Simulation summary

amorphous In-Ga-Zn oxide (In:Ga:Zn = 1:4:1), Ga atom (bonded to 4 O at 1.77 to 1.86 Å), defect-free, quenched sample 6 / r²SCAN (remark: such values missed their lab check; a learned potential made the glass) / NQCC C_Q for Ga-71 -21.4 MHz / EFG tensor asymmetry 0.44
bilayer of GaSe-type GaInS2 (S-In-Ga-S from the bottom) on GaSe in AbbA BccB stacking, atomic planes listed from the bottom, A/B/C for anions, layers strained to share one in-plane unit cell / rev-vdW-DF2 with spin-orbit coupling (remark: not checked against measurements) / E_VBM − E_vac (top-side vacuum, k at 0.18 of Γ→K) -5.643 eV / fraction of the VBM state localized on layer 1 from the bottom 80 % / fraction of the VBM state localized on layer 2 from the bottom 20 % / conduction band edge at Γ with respect to the vacuum level above the slab -4.614 eV / layer-resolved CBM weight (layer 1, numbered bottom to top) 13 % / layer-resolved CBM weight (layer 2, numbered bottom to top) 87 %
amorphous indium gallium oxide with an atomic In:Ga ratio of 1:5, O atom (neighbours Ga at 1.87 Å (which has 5 O), Ga at 1.97 Å (4 O), In at 2.03 Å (6 O); 3.56 Å from the defect) at an O vacancy (charge 0; the missing O was bonded to 4 Ga; nearest metals Ga at 1.9 Å, Ga at 1.9 Å, Ga at 2.4 Å, Ga at 2.8 Å and Ga at 3.1 Å), 1 eV broadening, energies calibrated against the measured ZnO peak / r2SCAN with half a core hole (remark: such values missed their lab check; a learned potential made the glass; includes a lasting rearrangement of the glass) / E_onset (O K-edge, σ = 0.25 Mb) 531.70 eV / normalized first moment of the O K-edge XAS spectrum over 528–548 eV 539.14 eV / energy of the 1st of 4 peaks in the oxygen K-edge X-ray absorption spectrum 533.5 eV / O K-edge absorption peak energy (2nd of 4 peaks) 535.8 eV / O K-edge photoabsorption peak location (no. 3 of 4) 541.2 eV / energy of the 4th of 4 peaks in the oxygen K-edge X-ray absorption spectrum 545.2 eV
ZB gallium arsenide, Si_As-Zn_Ga complex, charge -1, spin 1/2, about C3v symmetry, nucleus: Ga with 4 As at 2.45 to 2.46 Å, 6.14 Å from the atom with the most spin, mean of 3 alike / HSE / ∫(ρ↑ − ρ↓) dV over the atom's Voronoi cell 0.008 electrons / s-orbital spin population in the atom's PAW sphere 0.001 electrons / p contribution to the site's PAW-sphere spin magnetisation 0.005 electrons / d-orbital spin population in the atom's PAW sphere 0.001 electrons
hydroxylated (0001) surface of α-Al2O3 at a bridging OH coverage of 15.3 nm⁻², band of the bend of OH bonded to two Al (mixed with the bend of OH bonded to two Al and Ti; the 3rd highest in wavenumber of 3 such; 2 modes per cell) at the reacting site after the step O-SiMe3* + TiCl4 → O-TiCl3* + SiMe3Cl (earlier: SiMe3(NMe2) binds at O-H and loses NMe2 as HNMe2), cell area 1.4 nm² / r2SCAN+rVV10 (remark: the product may have lower forms; less sure, as it couples to atoms that were held) / assigned motion's contribution to the vibrational band 65 %
rutile SnO2 (space group P42/mnm), Al on Sn's site next to Zn on Sn's site, charge -2, spin 1/2, about Cs symmetry, nucleus: O with 1 Al at 1.96 Å and 2 Sn at 2.05 to 2.06 Å, 2.69 Å from the atom with the most spin, mean of 2 alike / r2SCAN on HSE06 geometries / oxygen-17 quadrupole coupling constant (QCC) 5.30 MHz / ∫(ρ↑ − ρ↓) dV over the atom's Voronoi cell 0.034 electrons
adsorbate-free Ti(0001), C atom (in C3H7O; bonded to H, O and 2 C) of reacted iPrOH (split into C3H7O (on Ti) and H (on Ti)), adsorbate coverage of 0.84 per nm² / r2SCAN on r2SCAN+rVV10 geometries (remark: other products may be lower) / Bader effective charge of carbon in the ground state 0.41 e / final-state Bader charge of C, including the core-hole charge -0.64 e / extra electrons in the adsorbate's Bader volumes with the core hole relative to the ground state (overestimate of charge transfer) 0.45
the reaction H2* + I* → HI* + H* on Al-terminated Al3Ta(110) precovered with 6.5 I per nm², 1.4 nm² cell / harmonic transition-state theory on RPBE//rev-vdW-DF2 (remark: the layer rearranges into a higher form than its reference, and a lower one may exist; an adsorbed state may be short-lived; the layer has a lower arrangement that the search missed; only an estimate, as no saddle converged) / log10 of the site-normalized forward rate constant in s⁻¹ at unit coverages, 200 °C -1.1 / log10 of the site-normalized forward rate constant in s⁻¹ at unit coverages, 300 °C 0.8 / log10 of the site-normalized forward rate constant in s⁻¹ at unit coverages, 400 °C 2.1
amorphous InGaZnO4 bearing 6.9 OH groups per square nanometer, Ga atom (in C2H6GaO; bonded to O and C, and to 2 O of the surface) of the adsorbed product of the step O-GaEt2* + H2O → O-GaEt(OH)* + C2H6 (earlier: GaEt3 binds at O-H and loses Et as C2H6), adsorbate coverage of 0.86 per nm² / r2SCAN ΔSCF on r2SCAN+rVV10 geometries (remark: its lab check passed, but had no case like this; one small patch, and a learned potential made the glass; the surface is metastable, as it has a lower form; the product may have lower forms) / Ga 2p3/2 binding energy shift relative to the substrate peak 0.29 eV / initial-state component of the Ga 2p3/2 binding energy shift with respect to the substrate line 0.04 eV / relaxation contribution to the Ga 2p3/2 chemical shift with respect to the substrate peak 0.25 eV
Ni2Si (space group Pnma), Nb migration by the vacancy mechanism, on Ni's site, paired with a vacancy of Ni, axes b < a < c, rich limits set by the pure elements or spontaneous vacancies, ignoring other compounds / optB86b-vdW on r2SCAN geometries (remark: the same calculation in r2SCAN missed its lab check; diffusion in real samples may be far faster) / Ni-rich activation energy for diffusion via equilibrium vacancies 2.68 eV / Si-rich activation energy for diffusion via equilibrium vacancies 1.87 eV
reaction Ni(EtCp)2* → Ni(EtCp)* + (EtCp)* on Ni/Si-terminated NiSi(111) precovered with 2.6 H per nm², surface cell area 1.54 nm² / harmonic transition-state theory on optB88-vdW//rev-vdW-DF2 (remark: the same calculation in rev-vdW-DF2 missed its lab check on clean surfaces' barriers; any barrier to entering the layer is left out; DFT didn't follow the whole path; may be too fast, as any rise to the separated fragments isn't counted) / log10 of the reactive sticking probability at 300 °C, assuming no blocking by the layer -2.9
reaction Al(CH3)2(Cp)* → Al(CH3)2* + (Cp)* on Al/Ru-terminated RuAl(110) / harmonic transition-state theory on RPBE//rev-vdW-DF2 (remark: further bonds break past the saddle) / log10(k_rev/s⁻¹) at 300 °C, per site at unit coverages 4.9 / log10 γ at 300 °C, γ = reaction probability per gas-surface collision -0.8
amorphous indium gallium oxide with an atomic In:Ga ratio of 1:2, In atom (bonded to 6 O at 2.06 to 2.38 Å), no defects, quench #6 / HSE06 on r2SCAN geometries (remark: such values missed their lab check, which had only other elements; a learned potential made the glass) / C_Q(¹¹⁵In) -334 MHz
V_Ga near the interface of Si3N4 on the polar faces of Al0.25Ga0.75N, depth 3.9 Å in Al0.25Ga0.75N, interface 2 = N-polar (000-1) Al0.25Ga0.75N meeting Si3N4, 4 N nearest neighbours / HSE (remark: one site in one model; a nearby site is lower; a lower state of another sort isn't counted; this method missed its lab check) / effective Hubbard correlation energy U of the defect at charge 0 0.59 eV
α-quartz silica (space group P3_221, No. 154), Hf_Si-N_O complex, lowest-energy configuration for each charge state / DD-r2SCAN (remark: the supercell may bias an open shell's anisotropy; not checked against measurements) / strain derivative of the defect formation energy, dE_f/dε, for biaxial tension in the (001) plane, q = +1, EF at the VBM -61 meV/% / strain derivative of the defect formation energy for uniaxial stress along [100] (tensile strain positive), charge state +1, EF at the VBM, minimum over defect orientations -112 meV/% / maximum strain derivative of the defect formation energy over orientations, uniaxial tension along [100], charge state +1, Fermi level at the VBM 83 meV/%
one Cd atom on a free-standing octahedral (1T) SnS2 monolayer missing one S atom from its upper face / r2SCAN+rVV10 (remark: not checked against measurements; may not be converged; a lower state that displaces an atom of the sheet isn't counted) / energy barrier for passing through the monolayer from its lowest-energy site 1.47 eV
interstitial O in amorphous In-Zn oxide (In:Zn = 5:1), charge -2, as an oxide ion, with O bonded to Zn at 1.98 Å, Zn at 2.14 Å, In at 2.18 Å, In at 2.21 Å / r²SCAN (remark: a learned potential made the glass) / highest harmonic wavenumber of the defect with the host atoms frozen 463 1/cm / Bader effective charge of that O -1.30 e
AlP (F-43m) with Sn on 6.25% of the Al sites (1.5×10²¹ cm⁻³), periodic array of neutral dopants, at the undoped r2SCAN lattice, no spin-orbit coupling / HSE06 on r2SCAN geometries (remark: this method missed its lab check; the Fermi level is uncertain) / EF − EV 2.710 eV
amorphous Ga2O3, Ga atom (bonded to 4 O at 1.80 to 1.87 Å), defect-free, quenched sample 7 / r²SCAN (remark: such values missed their lab check; a learned potential made the glass) / NQCC C_Q for Ga-71 15.2 MHz / EFG tensor asymmetry 0.85
CH3 adsorbed on Mo(321) precovered with 9.0 CO per nm², 1.11 nm² cell / rev-vdW-DF2 (remark: the layer has a lower arrangement that the search missed; the search may have missed a lower arrangement of the layer) / smallest bond length between C of the adsorbate and Mo of the surface 2.31 angstrom / maximum C–H bond distance in the adsorbate 1.12 angstrom
AlF2* → AlF* + F* on Pt(111) / harmonic transition-state theory on r2SCAN+rVV10//rev-vdW-DF2 (remark: the same calculation in rev-vdW-DF2 missed its lab check on barriers) / log₁₀ of the forward rate constant kf (s⁻¹) at 200 °C -4.2 / log₁₀ of the forward rate constant kf (s⁻¹) at 300 °C -1.3 / log₁₀ of the forward rate constant kf (s⁻¹) at 400 °C 0.7 / log10(k_rev/s⁻¹) at 300 °C, per site at unit coverages 11.1
CoH(PF2)* → Co(PF2)* + H* on Al/Co-terminated CoAl(110) / harmonic transition-state theory on optB88-vdW//rev-vdW-DF2 (remark: the same calculation in rev-vdW-DF2 missed its lab check on barriers; a ligand is bound by another atom than usual) / log10(k_rev/s⁻¹) at 300 °C, per site at unit coverages 11.4
(-111)-oriented β-ZrF4 surface, reaction Zr* + 4 F* + 3 HI(g) → Zr vacancy + ZrFI3(g) + 3 HF(g) at a top Zr atom (originally bonded to 6 F), 1.80 nm² surface cell / RPBE//r2SCAN+rVV10 (remark: r2SCAN+rVV10 missed its lab check on which materials etch) / overall reaction energy per removed atom 1.59 eV
cubic indium oxide, Cr_In defect, charge +2, spin 1/2, on the In site with 6 O at a mean 2.19 Å, about C2 symmetry, nucleus: In with 6 O at 2.16 to 2.33 Å, 3.73 Å from the atom with the most spin, mean of 2 alike / DD-PBE0 on HSE06 geometries / NQCC of ¹¹⁵In 181 MHz / ∫(ρ↑ − ρ↓) dV over the atom's Voronoi cell 0.001 electrons